Simulation summary

Ag1 Li1 O6 Ta2 (R3, no. 146) by HSE → calculated energy band gap 3.99 eV
Al1 As4 In4 Sb1 (R3m, no. 160) by r²SCAN (remark: doubtful: the gap is so narrow that the bands may be inverted) → electron effective mass m* 0.02 m₀
Mg1 Rb2 Se4 Sn1 (I-4, no. 82) by r²SCAN → crystal density 3.901 g/cm3, average nearest-neighbour interatomic distance 2.777 Å, unit cell dimension a 7.745 Å, lattice parameter c 8.941 Å, ⟨d_NN⟩ (Rb site, 4-fold coordination) 3.471 Å
Si1 Sn1 (P63mc, no. 186), +2% (0001) biaxial strain by HSE → calculated minimum direct band gap 0.518 eV, elastic strain energy 10.03 meV atom⁻¹, mean biaxial stress (tension positive) 2.866 GPa
As4 Cd1 Ge1 In2 (I-42m, no. 121) by PET-OMAD-S (machine-learned potential) → volume 26.7 A^3/atom
Al4 Nb1 Ti1 (Amm2, no. 38) by DFT-LDA → formation energy from the elements -0.41 eV per atom
Ca1 Ir2 Zr1 (P4/mmm, no. 123) by GGA-PBEsol → arithmetic mean of the Voigt and Reuss shear moduli 56.09 GPa, VRH-averaged elastic modulus E 147.2 GPa, elastic stiffness coefficient c11 201.7 GPa, elastic stiffness coefficient c12 95.68 GPa, elastic stiffness coefficient c13 101.1 GPa, elastic stiffness coefficient c33 179.7 GPa
LiRuPdIn (F-43m) by WC → density of states within about 0.2 eV of the Fermi energy 0.814 states/eV per atom, average electron speed at the Fermi level 3.891 10⁵ m/s
Ge1 Si1 Ta2 Zr2 (Imma, no. 74), (001)-plane biaxial strain: +2%, cell clamped out of plane by r²SCAN → average nearest-neighbour interatomic distance 2.782 Å, distance from zirconium to the closest atom in its first coordination shell 2.842 Å, longest Zr–neighbour distance in the first coordination sphere 2.877 Å
Sr2CrNbO6 (C2/m), +3% uniaxial strain along [010] by r²SCAN (remark: not the ground state) → lowest Γ-point phonon frequency excluding acoustic modes (imaginary reported as negative) -52.88 1/cm
Lu1 O3 Y1 (Pnma, no. 62), +1.5% (001) biaxial strain by HSE → calculated energy band gap 6.02 eV
Au3 Ni3 Pd2 (C222, no. 21) by GGA-PBEsol → density of states within about 0.4 eV of the Fermi energy 1.335 states/eV per atom, spin polarisation of the electronic states near the Fermi level -48.25 %, arithmetic mean of the Voigt and Reuss shear moduli 41.28 GPa, VRH-averaged elastic modulus E 115.7 GPa, frequency of the highest optical mode at Γ in the computed cell 227.8 1/cm, maximum local spin moment 0.677 Bohr magnetons